First-principles data

Formula; Symmetry; System; Theory; Remark; Result
Sr2VN3; C2/c; Sn substituting for V, 1 in 4; DFT (r2SCAN); -; substitution energy E_sub 6.06 eV
AgBC4N4; P-43m; F substituting for C, 1 in 12; DFT-PBEsol; -; substitution energy E_sub 2.12 eV
La3Ir8In; Cm; -; DFT (r2SCAN); -; "unit cell dimension a 9.377 Å; b-axis length 5.414 Å; c 9.420 Å"
La3Au2Ag3; P-62m; (10-10) surface, 12.9 Å film; hybrid DFT (HSE06); doubtful: it includes the strain energy of another functional's geometry; surface energy per unit area 1.11 J m⁻²
In₃Ni₅RhSn₃; No. 25; gallium substituting for tin (next to 3 In, 4 Ni and 2 Rh), 1 out of 6; r²SCAN+rVV10; -; substitution energy E_sub -0.12 eV
Mg2ZnO3; P-3m1; neutral H interstitial, 24-atom cell; r²SCAN0; doubtful: the moment doesn't fit the electron count, so bands are partly filled on this k-mesh; "calculated widest band gap in the vicinity of the Fermi level 3.660 eV; calculated energy separation between the highest filled and lowest empty states 0.000 eV; total spin moment m_s of the cell 0.501 Bohr magnetons; maximum site-projected spin moment 0.113 Bohr magnetons"
Al₅P₄Sb; No. 44; -; MACE-MPA-0 (machine-learned potential); -; "modulus of rigidity (Hill average) 40.36 GPa; Hill-averaged Young's modulus 104.7 GPa; max. Γ phonon freq. (computed cell) 430.5 cm⁻¹; VRH Poisson's ratio 0.297; H_V (empirical estimate) 6.095 GPa; polycrystalline longitudinal sound velocity 7.008 km s⁻¹"
GaInSSe; No. 156; -; r²SCAN+D3(BJ)-ATM; -; hole effective mass (harmonic mean over directions) 0.383 mₑ
Ba₂O₉SrTi₃; No. 35; neutral barium vacancy, 30-site supercell, all Δμ = 0 relative to the elemental phases; DFT (LDA); doubtful: it includes the strain energy of another functional's geometry; formation energy 9.61 eV
Bi₂CaPd₄; No. 136; (100) surface plane, 12.0-Å-thick slab; TM; doubtful: it includes the strain energy of another functional's geometry; surface energy per unit area 1.02 J m⁻²
Cu₂FePt; No. 99; -; DFT (LDA); doubtful: it includes the strain energy of another functional's geometry; formation enthalpy 0.00 eV per atom
AuSbTe; No. 15; (110) surface plane, 8.4-Å-thick slab; hybrid DFT (HSE06); -; calculated smallest direct gap 1.011 eV
Cu₃Ga₄InO₈; No. 25; neutral copper vacancy (site 2 of 3), 32-site supercell, all Δμ = 0 relative to the elemental phases; r²SCAN+D3(BJ); -; formation energy 0.56 eV
monazite-type strontium selenate; -; (001) surface plane, 10.4-Å-thick slab; hybrid DFT (HSE06); -; "mean nearest-neighbour (NN) spacing 1.783 Å; z_max − z_min of the slab's atomic positions 10.12 Å; shortest interatomic distance 1.614 Å"
SrCuGaSi2; I-4m2; -; r²SCAN+SOC; -; density of states within about 0.2 eV of the Fermi energy 0.179 states/eV per atom
AuCoS₂; No. 166; (11-20) surface plane, 10.0-Å-thick slab; GAM; doubtful: it includes the strain energy of another functional's geometry; surface energy per unit area 0.48 J m⁻²
AsGa₃In₂Sb₄; No. 44; (100) surface plane, 8.7-Å-thick slab; DFT (r2SCAN); -; calculated band gap 0.82 eV
NiRh; No. 141; -; mBEEF; -; Fermi-surface average of v_F 2.749 10⁵ m/s
IrPtRh₂; No. 166; (11-20) surface plane, 4.1-Å-thick slab; DFT-PBEsol; -; calculated band gap 0.00 eV
AlAuHf; No. 157; -; vdW-DF-cx; -; density of states within about 0.4 eV of the Fermi energy 0.491 states/eV per atom
AsCsK₂O₄; No. 121; (100) surface plane, 6.4-Å-thick slab; r²SCAN+D3(BJ); -; E_vac − E_VBM 4.22 eV
Pt₄Ta; No. 87; -; SevenNet-0 (machine-learned potential); -; K_0 247 GPa
Bi3Te2Se2; C2/m; (001) surface, 14.8 Å film; rVV10; doubtful: it includes the strain energy of another functional's geometry; surface energy per unit area 0.31 J m⁻²
TaW2; P21/m; -; DFT (r2SCAN); -; "unit cell dimension a 3.204 Å; b-axis length 4.529 Å; c 7.003 Å; mass density 18.42 g cm⁻³; mean nearest-neighbour (NN) spacing 2.732 Å; average distance between Ta and its 8 nearest neighbours 2.795 Å"